First-principles data

r2SCAN+U+rVV10 gives the silver manganese bromide AgMnBr₅ (space group P1, no. 1) a volume of 29.3 Å^3/atom.

DFT (r2SCAN) gives the cesium rubidium osmium oxide Cs₂Rb₃OsO₆ (space group C2/m, no. 12) a zz component of the Cs electric-field-gradient tensor in its principal axis system of 20.7 ×10²¹ V/m², an EFG asymmetry parameter η at the Cs site of 0.11, an abs(CQ) for Cs of 1.72 MHz and a position of the highest-frequency peak in the cesium NQR spectrum of 0.367 MHz.

hybrid DFT (HSE06) gives the lithium erbium sulfide LiErS₂ (space group R3̄m, no. 166) (remark: 4f levels left out) a calculated Eg^dir of 4.08 eV.

r2SCAN+rVV10 gives NiGa2Te4 (space group P1) a ρ × λ (worst axis) of 799 ×10⁻¹⁶ Ω m².

DFT (r2SCAN) gives Sc₆Co₅Pt intermetallic (space group Cmmm, no. 65) (remark: metallic, and in good metals electrons carry most of the heat) a Pugh's ratio B/G of 1.64, a vl of 5.46 km s⁻¹, a shear wave velocity of 3.16 km s⁻¹, an average elastic wave velocity vm of 3.51 km s⁻¹, a Debye temp. of 415 K and a κ_min of 1.0 W/m-K.

DFT (r2SCAN) gives Zr2NiRh (space group Amm2) an absorptive part of the interband relative permittivity at 3 eV of 18 and an absorptive part of the interband relative permittivity at 5 eV of 11.

r2SCAN+rVV10 predicts that the rubidium cerium bismuth sulfide Rb₄Ce₃BiS₈ (space group R3̄m, no. 166) has an average Bader charge of Rb of 0.80 e, an average Bader charge of Ce of 1.89 e, an average Bader charge of Bi of 1.38 e and an average Bader charge of S of -1.28 e.

DFT (r2SCAN) gives CaMg3GeN4 (space group Cm) a linear pressure coefficient of Eg of 30.2 meV/GPa, a calculated bandgap volume deformation potential αV of -3.59 eV, a calculated slope of the minimum direct gap vs. ln(V/V0) of -3.69 eV and a bulk modulus (K) of 119 GPa.

r2SCAN+rVV10 gives the barium beryllium zirconium chloride Ba₃BeZr₆Cl₁₈ (space group R3̄c, no. 167) an abs(CQ) for Zr of 47.2 MHz and a position of the highest-frequency peak in the zirconium NQR spectrum of 14.1 MHz.

hybrid DFT (HSE06) predicts that the lithium silver bismuth fluoride Li₂AgBiF₆ (space group R3, no. 146) has a calculated Eg^dir of 5.44 eV, a calculated Eg (with SOC) of 4.69 eV and a calculated spin-orbit-corrected direct band-gap energy of 4.81 eV.

r2SCAN+rVV10 gives In₄Bi₅ intermetallic (space group C2/m, no. 12) a DOS(EF) (with SOC) of 0.55 per eV per atom.

r2SCAN+rVV10 gives BaMnPuSe4 (space group P21/m) a net spin moment of 0.00 Bohr magnetons per atom.

r2SCAN+U predicts that the cerium hafnium molybdenum oxide CeHf₂MoO₈ (space group Cmmm, no. 65) has a Ce 5d PDOS per atom integrated over occupied states of 1.4, a band center ε_5d − E_VBM of occupied Ce states of -4.30 eV, a Ce 4f PDOS per atom integrated over occupied states of 0.9, a band center ε_4f − E_VBM of occupied Ce states of -2.40 eV, a Hf 5d PDOS per atom integrated over occupied states of 1.6 and a band center ε_5d − E_VBM of occupied Hf states of -4.38 eV.

DFT (r2SCAN) predicts that the cesium chromium sulfide CsCr₃S₅ (space group C2/m, no. 12) has a zz component of the Cs electric-field-gradient tensor in its principal axis system of -12.1 ×10²¹ V/m², an EFG asymmetry parameter η at the Cs site of 0.47, an abs(CQ) for Cs of 1.01 MHz and a position of the highest-frequency peak in the cesium NQR spectrum of 0.211 MHz.

DFT (r2SCAN) gives VNi₆ intermetallic (space group R3̄m, no. 166) an absorptive part of the interband relative permittivity at 0.5 eV of 134, an absorptive part of the interband relative permittivity at 0.75 eV of 123, an absorptive part of the interband relative permittivity at 1 eV of 87, an absorptive part of the interband relative permittivity at 1.25 eV of 57, an absorptive part of the interband relative permittivity at 1.5 eV of 47 and an absorptive part of the interband relative permittivity at 2 eV of 25.

DFT (r2SCAN) gives Ba2PbIrO6 (space group C2/m) an Ir 5d PDOS per atom integrated over occupied states of 6.1, a band center ε_5d − E_VBM of occupied Ir states of -5.14 eV, an O 2p PDOS per atom integrated over occupied states of 5.0 and a band center ε_2p − E_VBM of occupied O states of -2.99 eV.

hybrid DFT (HSE06) predicts that GaPdTeO₆ (space group C2/c, no. 15) has a max. abs. magnetic moment per Pd atom (within atomic spheres) of 0.64 Bohr magnetons.

r2SCAN+rVV10 predicts that the magnesium zinc chloride Mg₅ZnCl₁₂ (space group C2/m, no. 12) has an E_hull of 4 meV per atom, a cohesive energy of 3.56 eV/atom and a D_calc of 2.58 g cm⁻³.

r2SCAN+rVV10 gives BiAuBr6 (space group P-1) an effective mass mn* for electrons 8° away from [11̄0] of 1.2 m0 and a mn* at 23° to the bc-plane normal of 3.4 m0.

DFT (r2SCAN) gives VMn2Ni9 (space group P4/mmm) a shear modulus of 103 GPa, a Young's modulus E of 263 GPa, a Poisson's ratio (μ) of 0.28, a D_calc of 8.59 g cm⁻³, a bulk modulus (K) of 201 GPa and a universal anisotropy index A^U of 0.97.

DFT (r2SCAN) predicts that the tungsten manganese phosphide WMn₂P₁₂ (space group C2/c, no. 15) has a zz component of the W electric-field-gradient tensor in its principal axis system of -11.8 ×10²¹ V/m², an EFG asymmetry parameter η at the W site of 0.13, a zz component of the Mn electric-field-gradient tensor in its principal axis system of -5.32 ×10²¹ V/m², an EFG asymmetry parameter η at the Mn site of 0.86, an abs(CQ) for Mn of 42.5 MHz and a position of the highest-frequency peak in the manganese NQR spectrum of 11.5 MHz.

r2SCAN+rVV10 predicts that SnSr₄At₄ (space group C2/m, no. 12) has a zz component of the Sn electric-field-gradient tensor in its principal axis system of -3.40 ×10²¹ V/m² and an EFG asymmetry parameter η at the Sn site of 0.82.

DFT (r2SCAN) gives SrMg₄Au₅ intermetallic (space group P4/mmm, no. 123) a R(450 nm) of 81 %, a R(550 nm) of 79 %, a R(633 nm) of 71 % and a R(650 nm) of 71 %.

DFT (r2SCAN) predicts that Zn₂CuGeSe₄ (space group I4̄2m, no. 121) has a volume of 23.2 Å^3/atom.

DFT (r2SCAN) predicts that the calcium rhodium arsenide CaRhAs₂ (space group I4/mmm, no. 139) has a Rh 4d PDOS per atom integrated over occupied states of 8.2, an occupied Rh 4d band center relative to the Fermi level of -3.47 eV, an As 4s PDOS per atom integrated over occupied states of 1.7, an occupied As 4s band center relative to the Fermi level of -11.24 eV, an As 4p PDOS per atom integrated over occupied states of 3.8 and an occupied As 4p band center relative to the Fermi level of -3.42 eV.

DFT (r2SCAN) gives the thorium hafnium sulfide Th₈HfS₁₇ (space group C2/m, no. 12) a Th 6d PDOS per atom integrated over occupied states of 2.2, a Th 5f PDOS per atom integrated over occupied states of 0.6, an occupied Th 5f band center relative to the Fermi level of -3.70 eV, a Hf 5d PDOS per atom integrated over occupied states of 2.8, a S 3p PDOS per atom integrated over occupied states of 4.5 and an occupied S 3p band center relative to the Fermi level of -4.47 eV.

DFT (r2SCAN) predicts that the palladium platinum telluride Pd₂PtTe₂ (space group Ibam, no. 72) has an ωp of 3.73 eV, an rms band velocity at the Fermi level of 3.94 ×10⁵ m/s, a bulk resistivity × electron mean free path of 15.2 ×10⁻¹⁶ Ω m², a min. plasma freq. of 3.36 eV, an ωp,max of 3.91 eV and a figure of merit ρλ along the optimal transport axis of 13.4 ×10⁻¹⁶ Ω m².

DFT (r2SCAN) predicts that Hf2Ru5SiB2 (space group P4/mbm) has a g(EF) of 0.36 per eV per atom.

DFT (r2SCAN) predicts that LaPd₈Au₄ intermetallic (space group I4/mmm, no. 139) has a L* of 79, a colour parameter a* of -1, a CIELAB b* (+ yellow, − blue) of 3 and a CIELAB chroma C* of 4.

DFT (r2SCAN) gives the magnesium titanium indium carbide MgTi₄InC₂ (space group P6̄m2, no. 187) a spectral position of the reflectivity minimum of 440 nm and a reflectance at the dip of 40 %.

DFT (r2SCAN) predicts that the 119Sn Mössbauer effect in Ti₅CuSn₃ intermetallic (space group P6₃/mcm, no. 193) has a Sn IS vs. CaSnO₃ or SnO₂ of 1.69 mm/s, a Sn quadrupole splitting of -0.79 mm/s, a zz component of the Sn electric-field-gradient tensor in its principal axis system of 8.51 ×10²¹ V/m² and an EFG asymmetry parameter η at the Sn site of 0.85.

DFT (r2SCAN) gives Mg₅Au₆Zn intermetallic (space group Immm, no. 71) a calculated Eg (with SOC) of 0.00 eV.